r²SCAN+rVV10 gives rhombohedral Cs2SrU3S8 (R3m, #160) an atomic volume of 35 Å^3/atom.